Computed values

Compound & Space group & Case & Method & CBM effective mass [m_e] \\
\hline
Mg2CdZnO4 & Pm, no. 6 & +3.38% shear deformation between [001] and [010] & PBEsol & 0.22 \\
GaAl6Sb7 & I-4m2 & +0.5% biaxial strain in the (001) plane & PBEsol & 0.14 \\